formula	system	method	remark	shortest Co–As bond length, q = 0 [angstrom]	magnitude of the Co displacement from its lattice site for defect charge 0 [angstrom]
CuAu-I GaAlAs2	cobalt at the gallium position (CoGa), atomically ordered alloy	DFT-r2SCAN	this charge state isn't settled	2.36	0.02